crystal, symmetry, system, theory, remark, result
rhombohedral Fe4CoGa2, R-3m, "(0001) surface, 11.6 Å thick film", DFT (PBEsol), -, average nearest-neighbor distance 2.364 Å; film thickness measured between the outermost atomic centers 10.45 Å; shortest interatomic distance d_min 2.317 Å
tetragonal ZrIr2, I41/amd, "(001) surface, 18.5 Å thick film", r2SCAN meta-GGA, -, average nearest-neighbor distance 2.755 Å; film thickness measured between the outermost atomic centers 16.31 Å; shortest interatomic distance d_min 2.735 Å
monoclinic NaBi2NbO6, P21/c, "(010) surface, 9.1 Å thick film", HSE06 hybrid DFT, -, average nearest-neighbor distance 2.021 Å; film thickness measured between the outermost atomic centers 8.319 Å; shortest interatomic distance d_min 1.823 Å
MnNiSTe, R3m, "sheet, 1 layer", r2SCAN+rVV10, doubtful, average nearest-neighbor distance 2.327 Å; thickness t measured between outermost atomic centres 3.259 Å; unit cell dimension a 3.882 Å
Ba2Au2SnAs, P-6m2, "(11-20) surface, 6.9 Å film", r2SCAN meta-GGA, -, average nearest-neighbor distance 2.845 Å; film thickness measured between the outermost atomic centers 5.090 Å; shortest interatomic distance d_min 2.515 Å
tetragonal ThNAt, P4/nmm, "2D sheet, number of layers: 2", r2SCAN+D3(BJ), -, average nearest-neighbor distance 2.770 Å; thickness t measured between outermost atomic centres 16.16 Å; average interlayer spacing 9.691 Å
trigonal Zr3SSe5, P31m, "2D sheet, 1L", HSE06+D3, -, average nearest-neighbor distance 2.627 Å; thickness t measured between outermost atomic centres 3.153 Å; unit cell dimension a 6.515 Å
hexagonal Zr2NiZn3, P63/mmc, "(10-10) surface, 13.2 Å thick film", r2SCAN meta-GGA, -, average nearest-neighbor distance 2.654 Å; film thickness measured between the outermost atomic centers 11.87 Å; shortest interatomic distance d_min 2.518 Å
orthorhombic MgCd2SSe2, Imm2, "(100) surface, 12.6 Å thick film", HSE06 hybrid DFT, -, average nearest-neighbor distance 2.505 Å; film thickness measured between the outermost atomic centers 11.06 Å; shortest interatomic distance d_min 2.406 Å
Ni2Cu, I41/amd, "(001) surface, 10.5 Å film", r2SCAN meta-GGA, -, average nearest-neighbor distance 2.435 Å; film thickness measured between the outermost atomic centers 8.774 Å; shortest interatomic distance d_min 2.396 Å
tetragonal Zr5Fe4Co, P4/mmm, "(110) surface, 4.4 Å thick film", r2SCAN meta-GGA, -, average nearest-neighbor distance 2.528 Å; film thickness measured between the outermost atomic centers 2.573 Å; shortest interatomic distance d_min 2.512 Å
delafossite YCuO2, R-3m, "(10-10) surface, 7.1 Å thick film", DFT (PBEsol), -, average nearest-neighbor distance 1.866 Å; film thickness measured between the outermost atomic centers 6.188 Å; shortest interatomic distance d_min 1.714 Å
trigonal Li3CeBi2, P-3m1, "(10-10) surface, 12.1 Å thick film", DFT (PBEsol), -, average nearest-neighbor distance 2.851 Å; film thickness measured between the outermost atomic centers 11.03 Å; shortest interatomic distance d_min 2.736 Å
SrYAuSe3, -, "(010)-oriented film, ca. 8 Å thick, in the ordered crystal's own setting, outermost Se sites occupied by Te", DFT (PBEsol), -, average nearest-neighbor distance 2.714 Å; thickness t measured between outermost atomic centres 7.668 Å; separation between a replacement atom and the closest atom in the rest of the thin film 2.867 Å
trigonal Sc3Pd2Ni, P-3m1, "(10-10) surface, 7.9 Å thick film", r2SCAN meta-GGA, -, average nearest-neighbor distance 2.635 Å; film thickness measured between the outermost atomic centers 6.549 Å; shortest interatomic distance d_min 2.498 Å
rhombohedral CoPtNi5, R3m, "(11-20) surface, 3.8 Å thick film", DFT (PBEsol), -, average nearest-neighbor distance 2.338 Å; film thickness measured between the outermost atomic centers 2.769 Å; shortest interatomic distance d_min 2.189 Å